Simulation summary

Compound & Symmetry & Theory & Remark & Energy of mixing from Ag3InTiSe4 and Cu3InTiSe4 in the P-43m structure [meV/atom] \\
\hline
CuAg$_{2}$InTiSe$_{4}$ & #111 & MACE-MPA-0 (machine-learned potential) & doubtful: the cell and its end members may not have kept one structure & -18.82 \\